{"compound": "Ca8Pd3Au", "space_group": "P422, tetragonal", "method": "GGA-PBEsol", "lowest optical phonon at the zone centre (negative if imaginary) [cm⁻¹]": 16.56}
{"compound": "Hf2GaN", "space_group": "R3m, rhombohedral", "method": "GGA-PBEsol", "density of states within about 0.2 eV of the Fermi level [states/eV per atom]": 0.335, "mean Fermi velocity [10⁵ m/s]": 5.246, "shear modulus (Hill average) [GPa]": 107.0, "Young's modulus (Hill average) [GPa]": 264.4, "elastic constant C11 [GPa]": 312.1, "elastic constant C12 [GPa]": 88.17}
{"compound": "CuGa3As2Se2", "space_group": "P-4m2", "method": "r²SCAN", "mean electron mass [electron masses]": 0.05}
{"compound": "FeIn", "space_group": "Cmmm", "method": "HISS", "net moment [μB per atom]": 1.32}